Calculated properties

Formula	Case	Functional	Remark	Result
amorphous In-Ga oxide (In:Ga = 2:1)	In atom (with a share of the trapped electrons; neighbours O at 2.16, 2.16, 2.22 and 2.24 Å; nearest metal Ga at 2.92 Å; 2.13 Å from the defect) at an O vacancy (charge 0; the missing O was bonded to 1 In and 2 Ga; nearest metals Ga at 2.0 Å, In at 2.1 Å, Ga at 2.3 Å, In at 2.4 Å and In at 3.2 Å)	r²SCAN	not checked against measurements; a learned potential made the glass; with the core hole its sign may differ	In 1s BE shift (initial state only) vs. mean In BE of the defect-free film 0.36 eV; defect-induced initial-state shift in the In 1s binding energy of the same atom 0.64 eV
SiO2 film on (11-20)-oriented 4H-SiC	added C atom (bonded to 1 O at 1.20 Å, 1 C at 1.53 Å and 1 Si at 1.92 Å; 0.8 Å into the amorphous SiO2 from the interface) at interstitial C (charge 0; 0.8 Å into the amorphous SiO2 from the interface) in a stack	HSE06 ΔSCF	atoms' shifts narrowly missed their lab check; one small model of the interface; atoms move off their sites; includes this model's interface dipole	C 1s BE shift (reference: mean peak position inside defect-free 4H-SiC) 3.27 eV